First-principles data

| crystal | space group | method | result |
|---|---|---|---|
| YAgSb2 | P4/nmm | DFT-r2SCAN | crystal density 7.43 g/cm^3; energy above the convex hull of competing phases -5 meV atom⁻¹; crystal binding energy relative to isolated atoms 3.72 eV per atom; electronic density of states at the Fermi level N(EF) 0.27 per eV per atom |
| NiSnSe | P2_13, no. 198 | DFT-r2SCAN | crystal density 7.65 g/cm^3; energy above the convex hull of competing phases 14 meV atom⁻¹; crystal binding energy relative to isolated atoms 3.83 eV per atom; electronic density of states at the Fermi level N(EF) 0.19 per eV per atom |
| ordered NbW0.5Mo0.5 | Fm-3m, no. 225 | DFT-r2SCAN | crystal density 11.54 g/cm^3; energy above the convex hull of competing phases 16 meV atom⁻¹; crystal binding energy relative to isolated atoms 6.70 eV per atom; electronic density of states at the Fermi level N(EF) 0.53 per eV per atom |
| Cu3In2GaSe6 | C2, no. 5 | DFT-r2SCAN | minimum site-exchange energy of two unlike atoms -0.02 eV |